DFT results

Compound & Symmetry & Case & Method & Phononic part of the thermal conductivity for heat flow along the crystallographic a axis [W m-1 K-1] & b-direction phonon thermal conductivity k$_{ph}$ [W m-1 K-1] & κ$_{ph}$ ∥ c [W m-1 K-1] \\
\hline
La3MnGa5O14 & P321 & at 300 K & r2SCAN+U & 1.3 & 1.3 & 2.0 \\